First-principles data

1. ordered Ni3In0.5Al0.5 (P4/mmm): r2SCAN net magnetization 0.21 T, spin polarisation at the Fermi level -60 %
2. Ca2Pt4Zn3In (P-4m2): r2SCAN Im ε_inter at ħω = 0.5 eV 64, Im ε_inter at ħω = 0.75 eV 50, Im ε_inter at ħω = 1 eV 41, Im ε_inter at ħω = 1.25 eV 32, Im ε_inter at ħω = 1.5 eV 28, Im ε_inter at ħω = 2 eV 16
3. Ca3SbTe (Cmce): r2SCAN+rVV10 electron count per formula unit in the interstitial region 0.39
4. Nb5GaAs2 (I4/mcm): r2SCAN stiffness coefficient c11 360 GPa, stiffness coefficient c12 127 GPa, stiffness coefficient c13 115 GPa, stiffness coefficient c33 292 GPa, stiffness coefficient c44 94.8 GPa, stiffness coefficient c66 115 GPa
5. Sc2HfFe (Pnma): r2SCAN enthalpy of formation 0.07 eV/atom
6. YNiCu2Ga4 (R-3m): r2SCAN shortest Cu–Ga distance 2.47 angstrom, shortest Ni–Ga distance 2.50 angstrom, shortest Y–Ga distance 2.98 angstrom
7. Ba2Mg4InGa3 (P-4m2): r2SCAN Im ε_inter at ħω = 3 eV 14, Im ε_inter at ħω = 5 eV 3.6
8. La2AgGa4Al3 (P-4m2): r2SCAN Im ε_inter at ħω = 0.5 eV 65, Im ε_inter at ħω = 0.75 eV 51, Im ε_inter at ħω = 1 eV 40, Im ε_inter at ħω = 1.25 eV 36, Im ε_inter at ħω = 1.5 eV 32, Im ε_inter at ħω = 2 eV 31
9. ScZr3C4 (P2/c): r2SCAN volume 13.0 Å^3/atom
10. BaCaSn6 (P-6m2): r2SCAN shear modulus G 12.5 GPa, tensile modulus 33.6 GPa, Poisson's ratio 0.34, mass per unit volume 6.16 g cm⁻³, bulk modulus B 35.1 GPa, A^U 0.37
11. Mg5RhIn2 (I4/mmm): r2SCAN wavelength of the dip in R(λ) 460 nm, dip reflectivity R_dip 68 %
12. EuZnCl4 (I41/a): r2SCAN+rVV10 shifted to the HSE06 gap static index of refraction (electronic only) 1.78, ε∞ 3.17, refractive index n (λ = 589 nm) 1.81, optical anisotropy Δn in the long-wavelength limit 0.015, Δn at 589 nm 0.018, Abbe number (νd) 29
13. MgHfPd2Bi2 (I-42d): r2SCAN Im ε_inter at ħω = 3 eV 21, Im ε_inter at ħω = 5 eV 8.5
14. Tl2BaSnSe4 (I-42m): r2SCAN+rVV10 number of 6s electrons per thallium atom in filled states 1.9, occupied Tl 6s band center relative to the valence band maximum -4.94 eV, number of 6p electrons per thallium atom in filled states 1.1, number of 5p electrons per barium atom in filled states 6.0, occupied Ba 5p band center relative to the valence band maximum -13.47 eV, number of 5s electrons per tin atom in filled states 1.3
15. InAsO4·H2O (P-1): r2SCAN average atomic basin volume of indium from Bader analysis 11.6 Å^3, average atomic basin volume of hydrogen from Bader analysis 1.6 Å^3, average atomic basin volume of arsenic from Bader analysis 7.7 Å^3, average atomic basin volume of oxygen from Bader analysis 15.3 Å^3
16. La4FeSb2Se10 (Pbcm): r2SCAN+rVV10 enthalpy of formation -1.51 eV/atom
17. MnAlP (Pnma): r2SCAN volume 13.1 Å^3/atom
18. BaS3O9 (P21): r2SCAN average Bader charge of Ba 1.78 e, average Bader charge of S 3.50 e, average Bader charge of O -1.36 e
19. SrMgIrZn2 (P4/mmm): r2SCAN Im ε_inter at ħω = 0.5 eV 1.7, Im ε_inter at ħω = 0.75 eV 1.3, Im ε_inter at ħω = 1 eV 2.4, Im ε_inter at ħω = 1.25 eV 5.7, Im ε_inter at ħω = 1.5 eV 4.0, Im ε_inter at ħω = 2 eV 6.3
20. C16H15NO3S (P-1): r2SCAN+rVV10 enthalpy of formation -0.15 eV/atom
21. Zr2Co3Sn2 (R3m): r2SCAN d ln M/d ln V 3.25, bulk modulus B 133 GPa
22. Co2Pt (I41/amd): r2SCAN net magnetization 1.32 T, spin polarisation at the Fermi level -77 %
23. NaFe2Cl8 (C2/m): r2SCAN+U+rVV10 valence-band separation Ev1 − Ev2 within the VBM spin channel 0.10 eV
24. NiPt5 (Cmmm): r2SCAN m(Ni) 1.23 μB
25. ZrNiZnIn (F-43m): r2SCAN enthalpy of formation -0.33 eV/atom
26. CaMgSnAs2 (Cmc21): r2SCAN+rVV10 effective mass of electrons along the crystallographic a axis 0.16 m0, electron effective mass along c 0.38 m0, electron m* (∥ b) 0.48 m0
27. ScAsO3 (C2/c): HSE06 calculated VBM–CBM gap 5.04 eV
28. RbAgHCl3 (C2/m): r2SCAN + SOC valence-band spin splitting Δv 0.00 meV, k-linear spin-splitting coefficient of the valence band 0.00 eV Å, conduction-band spin splitting 0.00 meV, conduction-band spin-splitting constant α 0.00 eV Å
29. CoIn2Te4 (I-42m): r2SCAN+rVV10 volume 33.1 Å^3/atom
30. SrIr2GeSi (I4mm): r2SCAN wavelength of the dip in R(λ) 460 nm, dip reflectivity R_dip 35 %
31. Ni7AlSn2As2 (I4/mmm): r2SCAN unscreened Drude ħω_p 4.21 eV, smallest eigenvalue of the unscreened plasma frequency tensor 2.79 eV, energy of the lowest plasmon mode 17.43 eV, plasmonic FOM (−Re ε/Im ε) at 633 nm 0.35, solar absorptivity of the opaque material 35 %, VLT (10 nm film) 21 %
32. CaMgAsCl (R-3m): r2SCAN+rVV10 energy offset between the first and second valence bands 0.00 eV